Crystal	Space group	Case	Functional	Remark	Result
Ba3NF3	P21/m	N vacancy	r2SCAN with HSE06 band edges	further charges may be stable	zero-phonon line (ZPL) for hole capture at q = +1 1.49 eV; structural relaxation energy after a defect of charge +1 captures a hole 0.62 eV; mean energy of the phonons coupled to hole capture by a centre of charge +1 32 meV; lower bound on the Huang–Rhys factor S for hole capture in charge state +1 19.1; classical barrier ΔEb for non-radiative hole capture in the +1 charge state 0.31 eV; PL peak position for radiative hole capture by the +1 charge state 0.87 eV
trigonal P2SeY3	P-3m1, No. 164	(0001) surface, half a layer of Se termination above Y	r2SCAN	-	surface formation energy 1.23 J/m2
rhombohedral AlSbTeZn	R3m, No. 160	Mg dopant on an Al site (Mg_Al), optimal growth conditions for forming the defect	r2SCAN+rVV10 with HSE06 band edges	-	ΔHf (EF = E_VBM + Eg/2) 0.43 eV
tetragonal O2TeU2	I4/mmm, No. 139	(103) surface, O termination above U	r2SCAN	-	average surface stress (fxx + fyy)/2 (positive in tension) 1.2 N/m
monoclinic Ca3Ga2N4	C2/c, No. 15	Tb dopant on a Ca site (Tb_Ca), at (0, 0.1, 0.25) on a 4e lattice site	HSE06	4f levels left out	E(+1/-1) - E_VBM 2.94 eV; E_CBM - E(+1/-1) 0.24 eV
HfSiO4	I41/amd	(110) surface, ending in 2 O over HfSi, from the bulk band edges	HSE06	-	electron affinity χ 2.18 eV
monoclinic As2K3LaO8	P21, No. 4	(001) surface, O (out of KAsO) termination above KAs (out of KAsO) and O	r2SCAN	-	occupied surface-state level above the bulk VBM 0.87 eV; surface LUMO depth below the bulk conduction band minimum 0.17 eV; average surface stress (fxx + fyy)/2 (positive in tension) 0.6 N/m
benitoite-type BaO9Si4	-	Fe dopant on a Si site (Fe_Si), 2c site (1/3, 2/3, 0)	r2SCAN with HSE06 band edges	-	free-to-bound emission linewidth at 300 K (electron capture in charge state +1) 0.68 eV
ScZrTe4	P2/m	-	r2SCAN+rVV10	-	area-normalized exfoliation energy 23.0 meV Å⁻²; per-atom exfoliation energy 106 meV per atom; single-layer electronic density of states at the Fermi energy 0.30 per eV per atom; monolayer WF 5.80 eV; geometric thickness of one layer (without vdW radii) 3.63 Å
orthorhombic Na2S2O6·2H2O	Pnma, No. 62	(010) surface, H termination above H (out of NaH), O, Na (out of NaH) and 2 O	r2SCAN	-	surface formation energy 0.36 J/m2
tetragonal CuEuOSe	P4/nmm, No. 129	(001) surface, half a layer of Cu termination above Se	r2SCAN	-	μ_loc (topmost Eu atoms) 6.12 μB
Cd0.879Pb0.121Te	F-43m, No. 216	random substitutional alloy	r2SCAN+rVV10	The cell didn't keep the structure that is given, since its atoms moved up to 1.0 Å from their sites and it was strained by 4%, so its values are those of a distorted form	atomic volume 35.1 A^3/atom
CdI2-type GeI2	P-3m1	(0001) surface, ending in I over Ge, from the bulk band edges	HSE06	-	electron affinity χ 3.58 eV
hexagonal CSb3Zr5	P63/mcm, No. 193	migration of the Zr vacancy, path: the easiest	r2SCAN on a learned potential's paths	-	diffusion barrier 2.53 eV
orthorhombic KNaS	Pnma, No. 62	interstitial H (H_i)	r2SCAN with HSE06 band edges	-	no. of unpaired electrons for defect charge +1 0.00; no. of unpaired electrons for defect charge 0 1; no. of unpaired electrons for defect charge -1 0.00
Li2ZnSnSe4	Pc	Al on Zn's site	DD-RSH-CAM	-	E(+1/-1) - E_VBM 2.63 eV; E_CBM - E(+1/-1) 0.63 eV
orthorhombic Ba4O8PdTa	Cmmm, No. 65	(010) surface, 2 O termination above 2 Ba	r2SCAN	-	surface formation energy 0.53 J/m2
YTi0.75Fe0.25O3	Pnma, No. 62	random substitutional alloy	r2SCAN+U	-	average magnitude of the local Ti spin moment (atomic spheres) 0.44 μB; average magnitude of the local Fe spin moment (atomic spheres) 3.40 μB
Heusler Fe2SiV	-	(100) surface, half a layer of VSi termination above 2 Fe	r2SCAN	-	outward relaxation of surface V atoms relative to the slab center 0.11 Å; outward relaxation of surface Si atoms relative to the slab center 0.01 Å
corundum (Al2O3)	-	P dopant on an Al site (P_Al)	DD-RSH-CAM	further charges may be stable	E(-3/-4) - E_VBM 8.46 eV; E_CBM - E(-3/-4) 1.60 eV
orthorhombic Mg2OSe	Pmmn, No. 59	interstitial O (O_i), optimal growth conditions for forming the defect	r2SCAN with HSE06 band edges	further charges may be stable	ΔHf (EF = E_VBM + Eg/2) 2.06 eV
rhombohedral Al3B4HoO12	R32, No. 155	(11-23) surface, O (out of Al2BO) termination above half a layer of B, Ho, half a layer of O, O, O (out of 3 O), AlBO (out of Al2BO), 2 O, half a layer of O and Al, from the bulk band edges	r2SCAN	4f levels left out	ionization energy 7.56 eV
tetragonal B4Ru4Y	I41/acd, No. 142	(110) surface, RuB termination above Y	r2SCAN	-	work function φ 3.82 eV
hexagonal CrLa3O6S3W	P63/m, No. 176	neutral La monovacancy (V_La), lanthanum chemical potential at its upper limit	r2SCAN	-	ΔEf 11.06 eV